First-principles data

At the SevenNet-l3i5 (machine-learned potential) level, LiAgAsCl6 in No. 5 shows a heat of formation of -0.86 eV atom⁻¹. At the DD-RSH-CAM level, Ca3Sc2O6 in No. 139 shows a theoretical E_g (direct) of 5.996 eV. According to PET-OMat-S (machine-learned potential), Ga3NAs2 in No. 156 has an average volume per atom of 19.6 Å³/atom. According to r2SCAN, ZrMoS4 in No. 6 has an electronic density of states near the Fermi level (within about 0.2 eV) of 0.574 states/eV per atom. At the r2SCAN level, ThTeF2 in No. 59 (-2.4% uniaxial strain along [001]) shows an E(ε) − E(0) of 2.983 meV per atom and a σ (uniaxial, tension positive) of -2.042 GPa. According to v2-sregTM, TiVI6 in No. 162 (on the lattice of ZrVI6) has a magnetic moment per atom of 0.37 μB/atom. At the OFR2 level, In5GaP4As2 in No. 1 (remark: doubtful: it includes the strain energy of another functional's geometry) shows an enthalpy of mixing ΔH_mix from the C222 end members Ga3P2As and In3P2As of 10.29 meV per atom. At the SevenNet-l3i5 (machine-learned potential) level, cadmium metastannate in No. 62 shows a heat of formation of -1.40 eV atom⁻¹. At the HISS level, W2Re2TeSSe6 in Pm (remark: doubtful: it includes the strain energy of another functional's geometry) shows an enthalpy of mixing ΔH_mix from the Pmn21 end members WReSSe3 and WReTeSe3 of 3.051 meV per atom. According to optB88-vdW, LaCuAl2Ga in Fmm2 has an electronic density of states near the Fermi level (within about 0.4 eV) of 0.321 states/eV per atom. According to r2SCAN+rVV10, Sc2NiGa in No. 123 has a heat of formation of -0.59 eV atom⁻¹. According to HSE06+D3(BJ), PtSn2Se6 in R-3 has an average volume per atom of 23.0 Å³/atom. At the PBEsol level, Sc3Co6AlIn2 in No. 12 shows an electronic density of states near the Fermi level (within about 0.4 eV) of 0.487 states/eV per atom, a G_VRH of 74.01 GPa, a Hill-averaged Young's modulus of 190.6 GPa, a polycrystalline Poisson's ratio ν (Hill average) of 0.288, a longitudinal sound speed in the polycrystalline material of 5.773 km/s and a polycrystalline transverse sound velocity of 3.150 km/s. At the r2SCAN level, NaS in Cmce shows a lowest zone-center optical phonon frequency (negative if imaginary) of 51.09 cm⁻¹, a direction-averaged optical dielectric constant of 3.476 and a mean long-wavelength refractive index of 1.865. At the PBEsol+DMFT level, Ru2PtIn in No. 139 shows a max. long-lived d moment (PM state) of 0.244 μB, a maximum equal-time d-shell moment of 1.590 μB and a mass enhancement m*/m of 1.283. At the SevenNet-l3i5 (machine-learned potential) level, ZrPtO4 in No. 109 shows an average volume per atom of 12.4 Å³/atom. At the WC level, LuTeH in No. 187 shows a m_e* of 0.28 m_0. According to PBEsol, nickel carbide in No. 167 has a lowest zone-center optical phonon frequency (negative if imaginary) of 138.0 cm⁻¹. At the PBEsol level, BaAl in No. 139 shows an average volume per atom of 32.3 Å³/atom. At the MACE-MPA-0 (machine-learned potential) level, ordered InAs0.8Sb0.2 in No. 160 shows a bulk elastic modulus of 48 GPa. At the HSE06 level, ordered Ga0.25Al1.75NP in No. 160 shows a heat of formation of -0.69 eV atom⁻¹. According to PBEsol, defect chalcopyrite mercury indium selenide has a bulk elastic modulus of 29 GPa. According to PBEsol, TaVSn2 in No. 107 (at 1 GPa) has an electronic density of states near the Fermi level (within about 0.2 eV) of 0.840 states/eV per atom and an average v_F of 3.169 10⁵ m/s. According to AM05, TiNbMo6 in No. 38 has an electronic density of states near the Fermi level (within about 0.2 eV) of 0.589 states/eV per atom. According to HSE06, YZn2Ga2 in No. 139 has an average volume per atom of 18.3 Å³/atom. At the HSE06 level, MgGa2Zn2 in No. 139 shows an average volume per atom of 18.1 Å³/atom. According to PBEsol, Sc2FeRuIn2 in No. 38 (remark: without LO-TO splitting) has a top zone-centre optical mode of 281 cm⁻¹. According to MACE-MPA-0 (machine-learned potential), Au2Cu2InSn in I4mm has a bulk elastic modulus of 80 GPa. According to r2SCAN, MoSiB4 in No. 191 has a c-axis resistivity–mean free path product of 8.722 10⁻¹⁶ Ω m². According to HSE06, ordered Au2Te0.5Se2.5 in No. 87 has an average volume per atom of 21.2 Å³/atom. At the vdW-DF-cx level, W2IrPt in No. 65 shows a heat of formation of -0.24 eV atom⁻¹. According to SevenNet-0 (machine-learned potential), La4Ga2O in No. 139 has an average volume per atom of 27.9 Å³/atom.